DFT results

RuO<sub>2</sub>(101)/AlTaO<sub>4</sub>(001), coincidence cell 2 was studied in r2SCAN+rVV10, where its shortest film–substrate distance equals 1.91 Å and its interfacial dipole equals -1.28 eV.

Within r2SCAN+rVV10, Zn<sub>3</sub>Mo<sub>2</sub>O<sub>9</sub>(10-2)/SiO<sub>2</sub>(110) [I-42d] is found to have a shortest film–substrate distance of 1.65 Å.

Cu(111)/HfSiO<sub>4</sub>(100) was studied in r2SCAN+rVV10, where its shortest film–substrate distance equals 1.98 Å and its interfacial dipole equals 0.339 eV.

Within r2SCAN+rVV10, SrSe(100)/SiC(100) [F-43m] is found to have a shortest film–substrate distance of 2.01 Å.